Calculated properties

Within r2SCAN + Boltzmann transport with a constant relaxation time, D8m pentavanadium trisilicide (r2SCAN-relaxed structure) (remark: this method missed its lab check on Hall coefficients for a constant mean free path; the mean Hall coefficient's sign depends on the scattering that is assumed) is found to have an ordinary low-field Hall coefficient RH for B ∥ a at 295 K (negative for electrons) of 0.616 ×10⁻¹⁰ m³/C, a low-field ordinary Hall coefficient RH at 295 K for B ∥ c of -2.53 ×10⁻¹⁰ m³/C and a direction-averaged ordinary low-field Hall coefficient RH at 295 K (negative for electrons) of -0.432 ×10⁻¹⁰ m³/C.
Within r2SCAN + spin-orbit coupling + Boltzmann transport with a constant relaxation time, SrCuP in P6₃/mmc, #194 (r2SCAN-relaxed structure) (remark: the same calculation in r2SCAN missed its lab check on Hall coefficients for a constant mean free path; its Fermi surface is small, so slight doping could change this greatly; it has a gap, or nearly one, in some functional, so may be no metal; the mean Hall coefficient's sign depends on the scattering that is assumed; so anisotropic that a polycrystal's value can lie far from the mean) is found to have an ordinary low-field Hall coefficient RH for B ∥ a at 295 K (negative for electrons) of 283 ×10⁻¹⁰ m³/C, a low-field ordinary Hall coefficient RH at 295 K for B ∥ c of 556 ×10⁻¹⁰ m³/C and a direction-averaged ordinary low-field Hall coefficient RH at 295 K (negative for electrons) of 374 ×10⁻¹⁰ m³/C.
LuNi₂ Laves phase in Fd3̄m, #227 (r2SCAN-relaxed structure) was studied in HSE06 + Boltzmann transport with a constant relaxation time (remark: the same calculation in r2SCAN missed its lab check on Hall coefficients for a constant mean free path), where its ordinary RH (295 K, B → 0) equals 3.77 ×10⁻¹⁰ m³/C.
KBi₂ in Fd3̄m, #227 (r2SCAN-relaxed structure) was studied in PBEsol + Boltzmann transport with a constant relaxation time (remark: the same calculation in r2SCAN missed its lab check on Hall coefficients for a constant mean free path; without dispersion, so weakly bound layers or chains may lie too far apart), where its ordinary RH (295 K, B → 0) equals -0.493 ×10⁻¹⁰ m³/C.